Calculated properties

Formula & Space group & System & Method & m_Mg at the TS [Bohr magnetons] & Relaxation volume ΔV$_{rel}$ at the transition state [Å3] & Shortest Mg-V interatomic distance at the saddle point [Å] & Shortest Mg-Al interatomic distance at the saddle point [Å] \\
\hline
vanadium aluminum carbide & P6$_{3}$/mmc & Mg diffusion via vacancies, substituting for Al, as a complex with a vacant Al site & r²SCAN & 0 & 5.2 & 2.73 & 2.83 \\